Formula, Space group, Case, Theory, EA [eV]
LaBS3, P21/m, "(100) surface, 20.1 Å film", HSE06, 3.6
Cs₂AuCdO, No. 11, "(010) facet, 9.7 Å film", r2SCAN, 1.9